Ge-doped monoclinic ZrO2 (P21/c) with 12.5% of the cations substituted and the dopants clustered on neighboring sites, stress-free, Zr28Ge4O64 cell
functional: DFT-PBEsol
remark: not checked against measurements; the monoclinic phase is strongly distorted
energy relative to the polar Pca21 phase: -22.3 meV per formula unit

La-doped, O-deficient tetragonal ZrO2 (P42/nmc) with La on 12.5% of cation sites and compensating vacancies on 3.12% of O sites, stress-free, one quasi-random Zr28La4O62 cell
functional: DFT (LDA)
remark: the same calculation in r2SCAN+rVV10 missed its lab check; the polar phase is strongly distorted
energy relative to the polar Pca21 phase: -44.8 meV per formula unit